Calculated properties

Al₈PAs₅Sb₂ (#6), neutral native Al interstitial, 48-site supercell, all Δμ = 0 relative to the elemental phases by PBEsol+D3(BJ) (remark: doubtful: it includes the strain energy of another functional's geometry) => formation energy 2.3 eV
PuP (Fm-3m) by PBEsol => magnetic moment 2.5 μB per atom; vs experimental value: saturation moment per atom = 0.21 μB (NaCl type, extrapolated to 0 K)
CaSnF₆ (#225), Ga atom occupying a Sn lattice site, sublattice concentration 1/4 by BEEF-vdW (remark: doubtful: it includes the strain energy of another functional's geometry) => substitution energy 3.0 eV
AuGeP2 (I-42d), (110) surface, 5.9 Å film by r2SCAN => density of states within about 0.2 eV of the Fermi level 0.598 states/eV per atom
Zn₂HfO₄(010) (#55), 4.8 Å thick film by PBEsol => share of 589 nm light that the free film absorbs 0.000 %, share of 193 nm light that the free film absorbs 7.539 %
ScGeSe (#129), neutral native Se interstitial, 24-site supercell, all Δμ = 0 relative to the elemental phases by PBEsol => formation energy 1.6 eV
Ge₅Se₃S₃ (#8) by PBEsol => density of states within about 0.4 eV of the Fermi level 0.386 states/eV per atom, energy of mixing from Ge5Se6 and Ge5S6 in the C2/m structure 7.946 meV/atom
V₃Mo₅ (#123) by r2SCAN => density of states within about 0.4 eV of the Fermi level 0.592 states/eV per atom
In₇P₅Sb₂ (#1), neutral H interstitial, 28-site supercell, all Δμ = 0 relative to the elemental phases by r²SCAN-L (remark: doubtful: it includes the strain energy of another functional's geometry) => formation energy 1.4 eV
Sn₇Ge₂Si₇ (#3), neutral Sn vacancy (site 1 of 5), 32 atoms per supercell by rev-vdW-DF2 (remark: doubtful: a label or description may not fit the structure that was computed) => density of states within about 0.4 eV of the Fermi level 0.189 states/eV per atom
Ti₂NbSi₂ (#127), Sc atom occupying a Ti lattice site, sublattice concentration 1/12 by r²SCAN+rVV10 (remark: doubtful: it includes the strain energy of another functional's geometry) => substitution energy 0.5 eV
NbMoRuC(112̄0) (#187), 6.0 Å thick film by PBEsol => surface energy 2.9 J/m²
Mg₂Ag₃In (#65) by r2SCAN => lattice constant a 4.748 Å, lattice constant b 14.24 Å, lattice constant c 6.578 Å
Ta5Cu4Ge4 (I4/m), (101) surface, 10.3 Å film by HSE06 => computed band gap 0.0 eV
MgY₃Cu₈ (#8), neutral Cu vacancy (site 1 of 4), 36-site supercell, all Δμ = 0 relative to the elemental phases by PET-OMAD-S (machine-learned potential) => formation energy 1.2 eV
HfZr2Ru3Co3Al3 (Imm2) by PET-OMat-S (machine-learned potential) => volume 15 Å³ per atom
Nb₃V₂CN₄ (#156) by LDA => density of states within about 0.4 eV of the Fermi level 0.409 states/eV per atom
Y₁₂SiGeTe₆Se₄ (#12) by HSE06 => density of states within about 0.4 eV of the Fermi level 0.338 states/eV per atom, energy of mixing from Y6SiTe3Se2 and Y6GeTe3Se2 in the C2/m structure -0.172 meV/atom
Cs₂AgAuBr₆ (#139) by PBEsol => hole mass (harmonic mean over directions) 0.238 m_e
Ti₄C₃O (#65), neutral Ti vacancy (next to 4 C and 2 O), 32 atoms per supercell by r2SCAN => density of states within about 0.4 eV of the Fermi level 0.255 states/eV per atom
Mg₃S₂Se(100) (#71), 3.7 Å thick film by PBEsol => electron affinity 3.4 eV
plutonium(III) bromide (PuBr₃) (#63) by rVV10+SOC (remark: doubtful) => density of states within about 0.2 eV of the Fermi level 1.589 states/eV per atom
Ta₃Mo₁₃ (#38), Hf atom occupying a Ta lattice site (site 1 of 2), sublattice concentration 1/6 by r2SCAN => substitution energy 0.3 eV
strontium tin oxide (SrSnO₃) (#74), Ag atom occupying a Sn lattice site, 12.5% Ag doping by HSE06 => computed gap between filled and empty levels 1.455 eV, net spin moment of the cell 1 μB, largest spin moment on one atom 0.331 μB